Computed values

Task: estimate the r²SCAN+rVV10//rev-vdW-DF2 result for Al(C2H5)3 adsorbed on Al/Ni-terminated NiAl(110) precovered with 2.4 acac per nm² (1.64 nm² cell, acac: acetylacetonate) (remark: the same calculation in rev-vdW-DF2 missed its lab check on clean surfaces).
Answer: adsorption energy (negative if bound) -1.12 eV

Task: estimate the ωB97M-V//r²SCAN+rVV10 result for MoCl₅ adsorbed at the bare (101̄0) facet of GaN (non-dissociative adsorption, θ = 1.01 nm⁻²) (remark: not checked against measurements; partly dissociated, with a bond stretched by over 18%; at best metastable, as a reacted form is lower in r2SCAN+rVV10).
Answer: adsorption energy (negative if bound) -5.10 eV

Q: What does RPBE//rev-vdW-DF2 give for CH₃CH₂OH adsorbed on Ru(0001) already carrying 5.9 Cl adatoms per square nanometre (1.02 nm² surface supercell) (remark: the same calculation in rev-vdW-DF2 missed its lab check on clean surfaces)?
A: The adsorption energy (negative if bound) is -0.18 eV and the change in adsorption energy from the clean surface (positive if weaker) is -0.16 eV.

Task: estimate the optB88-vdW//rev-vdW-DF2 result for SiH₄ adsorbed on the Si-terminated Mo₃Si(110) surface pre-covered by 7.4 Br nm⁻² (1.35 nm² surface supercell) (remark: the same calculation in rev-vdW-DF2 missed its lab check on clean surfaces).
Answer: adsorption energy (negative if bound) -0.25 eV

Q: What does RPBE//rev-vdW-DF2 give for Si2H6 adsorbed on Ru/Si-terminated CsCl-type RuSi(110) precovered with 2.1 tmm per nm² (0.97 nm² cell, tmm: trimethylenemethane) (remark: the same calculation in rev-vdW-DF2 missed its lab check on clean surfaces; an adsorbate has partly split; it may split as it lands)?
A: The adsorption energy (negative if bound) is -1.29 eV and the change in adsorption energy from the clean surface (positive if weaker) is 0.48 eV.

Q: What does r²SCAN+rVV10//rev-vdW-DF2 give for CH₃C(CH₂)NH₂ adsorbed on the Al/Cu-terminated (001) surface of η2-CuAl, indexed with b < c < a (remark: the same calculation in rev-vdW-DF2 missed its lab check)?
A: The adsorption energy (negative if bound) is -2.05 eV and the formation energy (against CH4(g), NH3(g) and H2(g)) is 1.59 eV.

Task: estimate the RPBE//rev-vdW-DF2 result for Mo(PhEt)2 adsorbed on Mo(321) precovered with 9.0 NH per nm² (1.67 nm² cell, PhEt: ethylbenzene) (remark: the same calculation in rev-vdW-DF2 missed its lab check on clean surfaces; the search may have missed a lower arrangement of the layer).
Answer: adsorption energy (negative if bound) 0.38 eV

Task: estimate the ωB97M-V//r²SCAN+rVV10 result for C₂H₄ adsorbed on H-terminated Ge(100)-(2×1) with one H per dimer atom (non-dissociative adsorption, θ = 0.78 nm⁻²) (remark: not checked against measurements; at best metastable, as a reacted form is lower in r2SCAN+rVV10).
Answer: adsorption energy (negative if bound) -0.20 eV

Q: What does rev-vdW-DF2//r²SCAN+rVV10 give for Zr(NMe2)4 adsorbed on fluorinated bixbyite In2O3(111), with 3.4 bridging F per nm² (non-dissociative adsorption, θ = 0.56 nm⁻²) (remark: not checked against measurements; a bond of the surface opens)?
A: The adsorption energy (negative if bound) is -2.50 eV.

Task: estimate the rev-vdW-DF2 result for trimethylsilyl chloride adsorbed on the bare (100) surface of TiC (non-dissociative adsorption, θ = 0.82 nm⁻²) (remark: the same calculation in r2SCAN+rVV10 missed its lab check; at best metastable, as a reacted form is lower in r2SCAN+rVV10).
Answer: adsorption energy (negative if bound) -0.55 eV

Q: What does r²SCAN+rVV10 give for adsorbed N atom on the bare (100) surface of TaC (surface concentration 0.78E14 cm-2) (remark: this method missed its lab check)?
A: The adsorption energy (negative if bound) is -5.13 eV and the adsorption energy (against half a free N2 molecule) is -0.34 eV.

Task: estimate the HSE06-D3//r²SCAN+rVV10 result for SiF₄ on F-functionalized α-cristobalite SiO₂(101) (4.9 F per nm²) (non-dissociative adsorption, θ = 0.61 nm⁻²) (remark: not checked against measurements).
Answer: adsorption energy (negative if bound) -0.27 eV

Q: What does r²SCAN+rVV10//rev-vdW-DF2 give for AlH₂(N,N'-dimethylacetamidinato) on the (0001) surface of cobalt (Me-amd: N,N'-dimethylacetamidinate) (remark: the same calculation in rev-vdW-DF2 missed its lab check)?
A: The adsorption energy (negative if bound) is -2.47 eV and the formation energy (against Al(s), CH4(g), NH3(g) and H2(g)) is 2.29 eV.

Q: What does HSE06-D3//r²SCAN+rVV10 give for BCl3 adsorbed on bare zinc-blende ZnS(110) (coverage 0.82 per nm², intact) (remark: the same calculation in r2SCAN+rVV10 missed its lab check)?
A: The adsorption energy (negative if bound) is -1.10 eV.

Task: estimate the rev-vdW-DF2//r²SCAN+rVV10 result for SiMe2Cl2 adsorbed on bare monoclinic HfO2(-111) (non-dissociative adsorption, θ = 0.76 nm⁻²) (remark: not checked against measurements; at best metastable, as a reacted form is lower in r2SCAN+rVV10).
Answer: adsorption energy (negative if bound) -0.68 eV

Task: estimate the RPBE//rev-vdW-DF2 result for the Si₃H₈ adsorbate on the NiSi(111) slab with mixed Ni–Si termination and a pre-existing adlayer of 8.6 CO units per nm² (1.16 nm² surface supercell) (remark: the same calculation in rev-vdW-DF2 missed its lab check on clean surfaces; the surface itself rearranges).
Answer: adsorption energy (negative if bound) 0.35 eV

Q: What does HSE06-D3//r²SCAN+rVV10 give for WF6 adsorbed on bare 4H-SiC(11-20) (coverage 0.93 per nm², intact) (remark: the same calculation in r2SCAN+rVV10 missed its lab check; partly dissociated, with a bond stretched by over 18%; the gap nearly closes, so it's sensitive to the cell and method; at best metastable, as a reacted form is lower in r2SCAN+rVV10)?
A: The adsorption energy (negative if bound) is -2.81 eV.

Task: estimate the vdW-DF2 result for the silylating agent trimethylchlorosilane adsorbed on unpassivated copper (110) (non-dissociative adsorption, θ = 0.93 nm⁻²) (remark: the same calculation in r2SCAN+rVV10 missed its lab check).
Answer: adsorption energy (negative if bound) -0.44 eV

Q: What does r²SCAN+rVV10 give for CH4 adsorbed on bare tetragonal SrTiO3(001), TiO2-ended (coverage 0.83 per nm², intact) (remark: the real surface's reconstruction is left out)?
A: The adsorption energy (negative if bound) is -0.26 eV.

Q: What does rev-vdW-DF2 give for SiHCl₃* on N(CH₃)₂-precovered Si-terminated t-WSi₂(112) (4.0 N(CH₃)₂ per nm²) (1.24 nm² surface supercell) (remark: this method missed its lab check on clean surfaces)?
A: The adsorption energy (negative if bound) is -0.36 eV and the change in adsorption energy from the clean surface (positive if weaker) is 0.03 eV.

Task: estimate the HSE06-D3//r²SCAN+rVV10 result for NF₃/fluorinated β-Ga₂O₃(010) (F_t 2.9 nm⁻², F_br 8.7 nm⁻²) (non-dissociative adsorption, θ = 0.73 nm⁻²) (remark: not checked against measurements; the surface is metastable, as it has a lower form).
Answer: adsorption energy (negative if bound) -0.37 eV

Task: estimate the r²SCAN+rVV10//rev-vdW-DF2 result for SiH₃Cl on Si-terminated CoSi₂(111) with a preadsorbed CO density of 3.6 × 10¹⁴ cm⁻² (1.12 nm² surface supercell) (remark: the same calculation in rev-vdW-DF2 missed its lab check on clean surfaces).
Answer: adsorption energy (negative if bound) -0.39 eV and change in adsorption energy from the clean surface (positive if weaker) -0.09 eV

Task: estimate the optB88-vdW//rev-vdW-DF2 result for NbCl₅ adsorbed on the Si-terminated NbSi₂(101̄2) surface precovered with 13.7 Si atoms/nm² (1.53 nm² surface supercell) (remark: the same calculation in rev-vdW-DF2 missed its lab check on clean surfaces; a ligand has nearly left the adsorbed molecule; the layer has a lower arrangement that the search missed).
Answer: adsorption energy (negative if bound) -1.67 eV

Task: estimate the RPBE//rev-vdW-DF2 result for HCHO adsorbed on Rh(111) already carrying 6.0 Cl adatoms per square nanometre (1.01 nm² surface supercell) (remark: the same calculation in rev-vdW-DF2 missed its lab check on clean surfaces).
Answer: adsorption energy (negative if bound) 0.03 eV and change in adsorption energy from the clean surface (positive if weaker) 0.37 eV